Simulation summary

When the gas-phase dissociative electron attachment e⁻ + PCl2(NEtMe) → PCl2⁻ + NEtMe is calculated with CCSD(T)//ωB97X-D3(BJ) (remark: not checked against measurements), the thermodynamic threshold energy at 0 K is 1.51 eV.